Simulation summary

At the DFT-PBE level, Nb3SeTe5 [No. 8] shows a formation energy of -0.43 eV atom⁻¹.
According to DFT (r2SCAN), Mn3PtNi8 [C2/m] (remark: doubtful: it includes the strain energy of another functional's geometry) has a formation energy of -0.24 eV atom⁻¹.
At the DFT-PBEsol level, C2CaHgO6 [No. 148] shows a formation energy of -1.69 eV atom⁻¹.
At the SevenNet-l3i5 (machine-learned potential) level, C3Si3Sn2 [No. 156] (remark: doubtful: it relaxed to a cell whose proportions differ from the given one's by over 8%) shows a formation energy of 0.45 eV atom⁻¹.
According to DFT-PBEsol, hafnium germanate [No. 113] (remark: doubtful: it includes the strain energy of another functional's geometry) has a formation energy of -2.55 eV atom⁻¹.
According to PET-MAD-S 1.6 (machine-learned potential), NaAgClI [P4/mmm] has a formation energy of -1.17 eV atom⁻¹.
According to SevenNet-l3i5 (machine-learned potential), Ca4O6Zr [No. 167] has a formation energy of -2.97 eV atom⁻¹.
At the DFT-PBEsol level, Fe5Co4Ni [P4/mmm] (remark: doubtful) shows a formation energy of 0.00 eV atom⁻¹.
According to PBE+U, NbO6PbV [No. 146] has a formation energy of -2.47 eV atom⁻¹.
At the DFT-PBEsol level, AlCMn3 [No. 221] shows a formation energy of -0.25 eV atom⁻¹.
At the PBE+U level, Fe2MnNiO6 [No. 2] shows a formation energy of -1.51 eV atom⁻¹.
At the DFT (r2SCAN) level, Rb2Hf2O5 [P4/mmm] (remark: doubtful: it includes the strain energy of another functional's geometry) shows a formation energy of -3.05 eV atom⁻¹.
At the DFT-PBE level, Ca3SSe2 [No. 187] (ordered P-6m2 structure with 19% unlike-atom pairs) shows a formation energy of -1.99 eV atom⁻¹.
According to DFT-PBE, As3CsHg4 [No. 123] has a formation energy of 0.01 eV atom⁻¹.
At the PET-OMat-S (machine-learned potential) level, AlInN4Sc2 [No. 5] shows a formation energy of -1.13 eV atom⁻¹.
According to DFT (LDA), scandium aluminate [No. 140] has a formation energy of -3.71 eV atom⁻¹.
At the DFT (r2SCAN) level, HfN5Nb2VZr [No. 44] (remark: doubtful: it includes the strain energy of another functional's geometry) shows a formation energy of -1.48 eV atom⁻¹.
According to LAK, AuC2KN2 [No. 148] (remark: doubtful: it includes the strain energy of another functional's geometry) has a formation energy of -0.29 eV atom⁻¹.
According to DFT-PBE, C2NbSi [No. 156] (ordered P3m1 structure with 38% unlike-atom pairs) (remark: doubtful: it includes the strain energy of another functional's geometry) has a formation energy of 0.07 eV atom⁻¹.
At the MACE-MPA-0+D3(BJ) (machine-learned potential) level, HfZrSn2S8 [C2/m] shows a formation energy of -1.07 eV atom⁻¹.
At the DFT-PBEsol level, AlRhRu [No. 156] shows a formation energy of -0.31 eV atom⁻¹.
At the DFT-PBEsol level, F4InTi [No. 215] shows a formation energy of -2.52 eV atom⁻¹.
At the DFT-PBE level, CrO6V3 [No. 146] shows a formation energy of -2.11 eV atom⁻¹.
At the DFT-PBEsol level, In2Ga3AlP6 [Cm] shows a formation energy of -0.13 eV atom⁻¹.
At the PET-OMat-S (machine-learned potential) level, ordered Sn0.4Ge0.6S [No. 12] shows a formation energy of -0.28 eV atom⁻¹.
According to DFT (r2SCAN), FeRu [No. 166] (remark: not the ground state; doubtful: it includes the strain energy of another functional's geometry) has a formation energy of 0.21 eV atom⁻¹.
According to DFT (LDA), lanthanum scandate [No. 156] has a formation energy of -3.68 eV atom⁻¹.
According to DFT-PBEsol, Br3Cl3Cs2Cu2 [No. 8] has a formation energy of -1.10 eV atom⁻¹.
According to r²SCAN+rVV10, Co6MoSi6 [No. 191] has a formation energy of -0.38 eV atom⁻¹.
At the PBE+U level, CoLaO6Sr3 [No. 167] shows a formation energy of -2.85 eV atom⁻¹.
At the DFT-PBE level, a sheet of Ta3CrSe8 (remark: doubtful: it includes the strain energy of another functional's geometry) shows a formation energy of -0.69 eV atom⁻¹.
According to DFT (LDA), AlInN2 [R-3m] (remark: doubtful: it includes the strain energy of another functional's geometry) has a formation energy of -0.64 eV atom⁻¹.